First-principles data

AlN, carbon–titanium defect pair (C(N)–Ti(Al)), charge +1, spin 1/2, about C3v symmetry, nucleus: N with 4 Al at 1.89 to 1.90 Å, 3.0 Å from the atom with the most spin, mean of 3 alike; DD-PBE0 on HSE06 geometries; isotropic ¹⁴N hfcc: 4.07 MHz; dipolar hyperfine coupling T of ¹⁴N (A∥ = A_iso + 2T): 2.88 MHz; CQ(¹⁴N): 0.33 MHz; atomic spin population (Voronoi partitioning): 0.051 electrons